## amorphous SiO2 surface with an OH density of 4.1 nm⁻², reaction O-H* + Ru(EtCp)2 → O-Ru(EtCp)* + EtCpH (Ru(EtCp)2 = bis(ethylcyclopentadienyl)ruthenium) at a full inhibitor layer of 1,2,4-triazole (bound by triazole + OH* → C2H2N3* + H2O; 3.4 per nm²), less one molecule per cell,, 1.45 nm² cell, gas at 10 Pa
transition-state theory on r²SCAN+rVV10 results
remark: not checked against measurements; one patch of a glass that a learned potential made; the slab has a lower form; with estimated vibrations
Arrhenius parameter Ea for the rate constant from the adsorbed state at 250 °C: 2.18 eV
log10 of the prefactor of the reaction from the adsorbed state in s⁻¹ at 250 °C: 11.1
log10 of the rate constant from the adsorbed state in s⁻¹ at 250 °C: -9.9
decadic logarithm of the reverse reaction rate constant, k in s⁻¹, at 250 °C: 4.6
−kB d ln k_des/d(1/T) of the gaseous product at 250 °C: 1.17 eV
lg(A/s⁻¹), desorption of the gaseous product, T = 250 °C: 17.7

## C (space group Fd-3m), F on C's site, charge -2, spin 1/2, about Cs symmetry, nucleus: C with 4 C at 1.53 to 1.55 Å, 2.33 Å from the atom with the most spin, mean of 2 alike
r²SCAN on HSE06 geometries results
integrated spin magnetization in the atom's Voronoi volume: 0.027 electrons

## gas-phase dissociative ionization e⁻ + GaBr3(NCMe) → GaBr2(NCMe)⁺ + Br + 2 e⁻, NCMe: acetonitrile
PBE0-D3(BJ)//ωB97X-D3(BJ) results
remark: not checked against measurements
0 K thermochemical threshold energy: 9.94 eV

## Ru(chd) adsorbed on Ru(10-11), chd: 1,3-cyclohexadiene
rev-vdW-DF2 results
remark: this method missed its lab check
energy of formation from Ru(s), CH4(g) and H2(g): 4.82 eV

## reaction Al(Cp)* → Al* + (Cp)* on Al-terminated Al3Ta(110)
optB88-vdW//rev-vdW-DF2 results
remark: the same calculation in rev-vdW-DF2 missed its lab check
ETS − EIS, with the adsorbed reactant as initial state: 0.37 eV
apparent activation energy relative to the gas-phase reactant: -1.00 eV

## aqueous [Fe(C3H4N2)(OH)(H2O)4]²⁺, octahedral, sextet, ligand bound by 1 ring N, protonated at ring N; ligand, in any protonation state: pyrazole
B3LYP-D4/C-PCM with no outer waters results
highest harmonic frequency: 3815 cm⁻¹

## W2C (amorphous), without spin
PBEsol on rescaled r²SCAN cells results
remark: not checked against measurements; a learned potential made the glass
mass per unit volume: 16.73 g/cm3

## amorphous multicomponent oxide with In, Ga and Zn cations in a mole ratio of 2:1:3, O atom (bonded to 1 In and 3 Zn; 3.07 Å from the defect) at an O vacancy holding one H (charge -1; as H on metal; the missing O was bonded to 2 In, 1 Ga and 1 Zn; nearest metals In at 2.1 Å, Zn at 2.1 Å, Ga at 2.1 Å, In at 2.2 Å and Zn at 3.3 Å)
r²SCAN results
remark: not checked against measurements; a learned potential made the glass; metals trap two of the electrons, and in HSE06 such forms are almost never as stable as charge +1; includes a lasting rearrangement of the glass; without the cell's charged background, about 0.2 eV higher per unit of positive charge; with the core hole its sign may differ
O 1s BE shift (initial state only) vs. mean O BE of the defect-free film: 0.51 eV
initial-state ΔBE(O 1s) vs. the same atom without the defect: 0.02 eV

## clean m-HfO2(001), C atom (bonded to O and 2 C, and to O of the surface) of intact adsorbed acetylacetone (enol), coverage 0.95 per nm²
HSE06 ΔSCF on r²SCAN+rVV10 geometries results
remark: not checked against measurements; the surface is metastable, as it has a lower form; at best metastable, as a reacted form is lower; a bond of the surface opens
shift in carbon 1s binding energy from that of carbon bonded to O and 2 C in gaseous acetylacetone at heavy-atom distances of 1.25, 1.43 and 1.50 Å: 0.66 eV

## amorphous gallium zinc oxide (Ga:Zn = 1:1 in atomic ratio) with interstitial hydrogen, charge -1, with H bonded to Ga at 1.55 Å, Zn at 2.11 Å, and 2.28 Å from the nearest O
r²SCAN results
remark: a learned potential made the glass; this method's wavenumbers just missed their lab check
wavenumber of the stiffest harmonic H mode: 2021 cm⁻¹
H Bader charge: -0.41 e

## Cl_O in low-density a-InGaZnO4 (5.24 g/cm³), at an O site originally bonded to Ga at 1.84 Å, Ga at 1.84 Å, Zn at 2.04 Å, Fermi level at the conduction band minimum, against ½Cl2 and ½O2
DD-PBE0 results
remark: a learned potential made the glass; not checked against measurements; one site in one model
defect formation energy, q = +1: 2.40 eV
defect formation energy, q = -1: 2.90 eV

## Cu adatom on a freestanding 2H-MoSe2 monolayer
rev-vdW-DF2 results
remark: not checked against measurements
binding energy of the free neutral atom to the sheet (positive if bound): 1.26 eV